Computed values

| crystal | space group | system | theory | mean density of states in a window of roughly ±0.4 eV centred on EF [states/eV per atom] |
|---|---|---|---|---|
| NiAl7 | P-1, No. 2 | neutral N interstitial, supercell of 32 atoms | PBE | 0.395 |